When Ru substituting for Co at the coincidence interface of Si-terminated CoSi2(111) with N-terminated WC-type TaN(0001) (one solute atom per 0.86 nm², matched at 7:12 surface cells, rotated by 10.9°, TaN strained by -2.2% and -2.2%) is calculated with DFT (r2SCAN) (remark: not checked against measurements; an idealized interface, with no sites tried inside the TaN; a lower structure may exist; the clean interface may be only metastable; the conductor would break within itself first; the fracture surfaces are metastable), the ΔE_seg (substitutional site in bulk CoSi₂ → TaN fracture surface, < 0 if bound) is 1.63 eV.